Within rev-vdW-DF2, the band of the O-H stretch of hydrogen-bonded OH bonded to Hf and Si (the lower in wavenumber of 2 such; one mode per cell) at the reacting site after the step O-H* + HfCl4 → O-HfCl3* + HCl on α-quartz SiO2(10-10) with 7.6 vicinal silanols per nm² (1.3 nm² cell) (remark: the product may have lower forms) is found to have an average interatomic distance in the bonds that stretch of 1.000 Å.